isolated Bi adatom on Cu(111)
functional: transition-state theory on r²SCAN+rVV10
remark: this method missed its lab check on barriers; only a scale, as the barrier is under 3 kT
hopping rate per path in the easiest direction at 25 °C: 3e+11 s⁻¹
hopping rate per path in the easiest direction at 100 °C: 3.8e+11 s⁻¹
hopping rate per path in the easiest direction at 250 °C: 5.1e+11 s⁻¹
hopping rate per path in the easiest direction at 400 °C: 5.9e+11 s⁻¹